## orthorhombic ZnMgO2 [Pmc21], uniaxial [100] strain of +1%
r²SCAN results
a-axis lattice constant: 3.297 Å
b-axis lattice constant: 5.591 Å
c lattice constant: 5.135 Å
mass density: 4.269 g/cm³
average nearest-neighbor distance ⟨dNN⟩: 1.967 Å
shortest Mg–neighbor distance in the first coordination shell: 1.963 Å

## rhombohedral GeSi3 [R3m], (0001) in-plane biaxial strain of +1.5%
GGA-PBE results
a-axis lattice constant: 3.978 Å
c lattice constant: 19.09 Å
mass density: 2.988 g/cm³
average nearest-neighbor distance ⟨dNN⟩: 2.397 Å
shortest Ge–neighbor distance in the first coordination shell: 2.435 Å
maximum first-shell Ge–neighbour separation r_max: 2.436 Å

## tetragonal In2ZnSe4 [I-4]
GGA-PBE results
a-axis lattice constant: 5.809 Å
c lattice constant: 11.77 Å
mass density: 5.107 g/cm³
average nearest-neighbor distance ⟨dNN⟩: 2.541 Å
shortest In–neighbor distance in the first coordination shell: 2.638 Å
maximum first-shell In–neighbour separation r_max: 2.639 Å
experiment: a = 5.711, c = 11.42 Å (defect chalcopyrite, 298 K), density = 5.36 g/cm³ (tetragonal, directly measured, not X-ray)

## Cs2Tl2Br3Cl3 [Fmm2], +1.6% uniaxial strain along [010]
r²SCAN results
a-axis lattice constant: 11.15 Å
b-axis lattice constant: 11.86 Å
c lattice constant: 11.42 Å
mass density: 4.490 g/cm³
average nearest-neighbor distance ⟨dNN⟩: 2.959 Å
shortest Cl–neighbor distance in the first coordination shell: 2.609 Å